Simulation summary

At the r2SCAN level, HgAg2GeSeS3 (space group Cm) shows a mean Ag on-site force constant of 47 N/m, a mean Hg on-site force constant of 58 N/m, a mean Ge on-site force constant of 220 N/m, a mean Se on-site force constant of 117 N/m and a mean S on-site force constant of 128 N/m. According to r2SCAN, CsCl-type MgLa has a mean La on-site force constant of 57 N/m and a mean Mg on-site force constant of 46 N/m. According to r2SCAN, PdPbO2 (space group Imma) has a mean Pb on-site force constant of 133 N/m, a mean Pd on-site force constant of 307 N/m and a mean O on-site force constant of 184 N/m. At the r²SCAN+rVV10 level, SnKAs (space group P63mc) shows a mean K on-site force constant of 31 N/m, a mean Sn on-site force constant of 112 N/m and a mean As on-site force constant of 115 N/m. According to r²SCAN+U, Ta2MnBa3O9 (space group P-3m1) has a mean Ba on-site force constant of 103 N/m, a mean Mn on-site force constant of 133 N/m, a mean Ta on-site force constant of 498 N/m and a mean O on-site force constant of 180 N/m. At the r2SCAN level, Ni4Ti2HfSb4 (space group I-42m) shows a mean Hf on-site force constant of 221 N/m, a mean Ti on-site force constant of 157 N/m, a mean Ni on-site force constant of 161 N/m and a mean Sb on-site force constant of 181 N/m. At the r2SCAN level, AgB2O4 (space group I-42d) shows a mean Ag on-site force constant of 217 N/m, a mean B on-site force constant of 470 N/m and a mean O on-site force constant of 387 N/m. According to r2SCAN, LiHSeO3 (space group P212121) has a mean Li on-site force constant of 73 N/m, a mean H on-site force constant of 205 N/m, a mean Se on-site force constant of 578 N/m and a mean O on-site force constant of 285 N/m. At the r²SCAN+rVV10 level, Ga2MgTe4 (space group P-42m) shows a mean Mg on-site force constant of 89 N/m, a mean Ga on-site force constant of 119 N/m and a mean Te on-site force constant of 104 N/m. At the r²SCAN+U level, TaCoSr2O6 (space group Fm-3m) shows a mean Sr on-site force constant of 105 N/m, a mean Co on-site force constant of 446 N/m, a mean Ta on-site force constant of 537 N/m and a mean O on-site force constant of 223 N/m. According to r2SCAN, TiSnGeO6 (space group P-31c) has a mean Ti on-site force constant of 355 N/m, a mean Sn on-site force constant of 338 N/m, a mean Ge on-site force constant of 411 N/m and a mean O on-site force constant of 245 N/m. According to r²SCAN+U, Ba2MnTaO6 (space group I4/mmm) has a mean Ba on-site force constant of 119 N/m, a mean Mn on-site force constant of 273 N/m, a mean Ta on-site force constant of 460 N/m and a mean O on-site force constant of 175 N/m.